{"compound": "orthorhombic SrMgGa₂Si", "space_group": "Imm2, No. 44", "method": "r²SCAN", "shear modulus of elasticity [GPa]": 32.7, "Young modulus [GPa]": 81.7, "Poisson's ratio ν": 0.25, "theoretical density [g/cc]": 4.31, "bulk modulus (K) [GPa]": 54.4, "universal anisotropy index A^U": 0.26}